Computed values

- Al<sub>2</sub>As<sub>2</sub>Ga<sub>2</sub>NP in Cm, #8: GGA-PBE ΔH<sub>f</sub> -0.4 eV/atom
- Sc2InAlN4 in R-3m: GGA-PBEsol ΔH<sub>f</sub> -1.2 eV/atom
- bismuth oxysulfide in Fmmm, #69, neutral point defect V<sub>O</sub>, 25-atom supercell, elemental reference states: SevenNet-0+D3(BJ) (machine-learned potential) E<sub>form</sub> 3.3 eV
- GaInS<sub>3</sub> in R3c, #161, (11-20) slab, 6.4 Å slab: PET-OMAD-S (machine-learned potential) E<sub>surf</sub> 0.4 J/m^2